First-principles data

W2Cr5 (space group #12), (110) facet, 8.0 Å film by SevenNet-0 (machine-learned potential) => surface formation energy 3.3 J m⁻²
D023 HfAl3, (100) facet, 3.9 Å film by r²SCAN (remark: doubtful: it includes the strain energy of another functional's geometry) => surface formation energy 1.9 J m⁻²
cinnabar CdTe (space group P3121), (10-10) surface, 13.1 Å film by MACE-MPA-0 (machine-learned potential) => surface formation energy 0.3 J m⁻²
β-tin Si (space group #141), (001) facet, 22.4 Å film by GGA-PBEsol => surface formation energy 1.2 J m⁻² [experiment: Si (Fd-3m): surface energy 1.24 J/m²]
Ga4AlSb5 (space group Imm2), (100) surface, 4.3 Å film by revTPSS (remark: doubtful: it includes the strain energy of another functional's geometry) => surface formation energy 0.4 J m⁻²
Ti4Al2CN (space group #164), (10-10) facet, 13.0 Å film by LDA (remark: doubtful: it includes the strain energy of another functional's geometry) => surface formation energy 3.0 J m⁻²
AgTlTe (space group #62), (010) facet, 7.3 Å film by LDA (remark: doubtful: it includes the strain energy of another functional's geometry) => surface formation energy 0.4 J m⁻²
zinc-blende ZnSe (space group #216), (110) facet, 10.1 Å film by LDA (remark: doubtful: it includes the strain energy of another functional's geometry) => surface formation energy 0.5 J m⁻² [experiment: surface energy 0.6 J/m² ((110) face, fracture energy, fracture experiments)]